formula  symmetry  theory  remark  formation energy per atom [eV atom⁻¹]
BaAgSbSe3  P2_1/m  SevenNet-l3i5 (machine-learned potential)  -  -0.82
YGe2TaO8  I-4  hybrid DFT (HSE06)  doubtful: it includes the strain energy of another functional's geometry  -2.53
Cs2HfCl4Br2  C2/m  vdW-DF3-opt1  -  -2.18
CuPO2  I-42d  DFT (r2SCAN)  -  -0.33
SrTl  Pm-3m  PET-OMAD-S (machine-learned potential)  -  -0.47
ZrPdPt7  Fmm2  AM05  doubtful: it includes the strain energy of another functional's geometry  -0.50
Ge3Si11  R3m  DFT (PBEsol)  -  0.01
IrPt3Si8  Pm-3m  DFT (PBEsol)  -  -0.56
Sc2GaAl3P6  P31m  DFT (PBEsol)  -  -0.61
Ba2GeSe4  Ama2  r2SCAN+SOC  doubtful: it includes the strain energy of another functional's geometry  -1.57
NaTaF6  Fm-3m  hybrid DFT (HSE06)  -  -3.37
Zr3Ti2NbN6  P3m1  r2SCAN+SOC  doubtful: it includes the strain energy of another functional's geometry  -1.77